Calculated properties

[PET-MAD-S 1.6 (machine-learned potential)] tetragonal Ag-Cu-In compound AgCuIn₄ in I422, No. 97: shear modulus (Hill average) = 14.00 GPa, Young's modulus (Hill average) = 38.99 GPa, elastic constant C11 = 84.65 GPa, elastic constant C12 = 45.84 GPa, elastic constant C13 = 48.14 GPa, elastic constant C33 = 90.08 GPa
[GFN1-xTB (tight binding)] trigonal aluminum indium phosphide (Al₅InP₆) in P31m, No. 157: shear modulus (Hill average) = 33.36 GPa, Young's modulus (Hill average) = 86.28 GPa, highest zone-centre vibration of the computed cell = 390.8 cm⁻¹, energy of mixing from InP and AlP in the P63mc structure = -107.8 meV/atom
[PET-OMAD-S (machine-learned potential)] orthorhombic titanium tantalum silicide (TiTa₂Si₆) in C222, No. 21: shear modulus (Hill average) = 118.6 GPa, Young's modulus (Hill average) = 286.9 GPa, Poisson's ratio (Hill average) = 0.210, longitudinal speed of sound in a polycrystal = 6.546 km/s, transverse speed of sound in a polycrystal = 3.966 km/s, elastic Debye temperature = 539.5 K
[r²SCAN] tetragonal barium calcium tungsten oxide (BaCaW₂O₈) in I4̄, No. 82: shear modulus (Hill average) = 28.61 GPa, Young's modulus (Hill average) = 75.64 GPa, highest zone-centre vibration of the computed cell = 938.5 cm⁻¹, energy of mixing from CaWO4 and BaWO4 in the I41/a structure = 36.88 meV/atom, Poisson's ratio (Hill average) = 0.322, longitudinal speed of sound in a polycrystal = 4.181 km/s
[PBE+D3] LiGaSeS in Cm: shear modulus (Hill average) = 17.75 GPa, Young's modulus (Hill average) = 46.69 GPa, highest zone-centre vibration of the computed cell = 502.5 cm⁻¹, Poisson's ratio (Hill average) = 0.315, longitudinal speed of sound in a polycrystal = 4.248 km/s, transverse speed of sound in a polycrystal = 2.206 km/s
[PET-OMat-S+D3(BJ) (machine-learned potential)] orthorhombic WMoSe₃Te in Pmn2₁, No. 31: shear modulus (Hill average) = 35.14 GPa, Young's modulus (Hill average) = 87.39 GPa, Poisson's ratio (Hill average) = 0.244
[PET-OMat-S (machine-learned potential)] rhombohedral hafnium zirconium titanium nitride (Hf₅ZrTiN₇) in R3m, No. 160: shear modulus (Hill average) = 139.2 GPa, Young's modulus (Hill average) = 352.0 GPa, elastic constant C11 = 422.7 GPa, elastic constant C12 = 147.3 GPa, elastic constant C13 = 176.2 GPa, elastic constant C33 = 399.0 GPa
[PET-OMAD-S (machine-learned potential)] tetragonal lithium zinc cadmium arsenide (Li₂ZnCdAs₂) in P4̄m2, No. 115: shear modulus (Hill average) = 34.98 GPa, Young's modulus (Hill average) = 86.18 GPa, energy of mixing from LiCdAs and LiZnAs in the F-43m structure = 6.827 meV/atom, Poisson's ratio (Hill average) = 0.232, longitudinal speed of sound in a polycrystal = 4.431 km/s, transverse speed of sound in a polycrystal = 2.619 km/s